DFT results

CoNi$_6$Cu [No. 123], neutral Cu on the Ni site (next to 4 Co and 8 Ni), 32-atom cell / PBEsol / electronic density of states near the Fermi level (within about 0.4 eV) 1.249 states/eV per atom / spin polarization near the Fermi level -61.06 % / net μ$_{spin}$ per cell 20.02 μ_B / maximum atom-resolved spin moment 1.754 μ_B
InGa$_2$BAs$_4$(11$\bar{2}$0) slab [No. 160], 7.8 Å film / r2SCAN / electron affinity χ 4.0 eV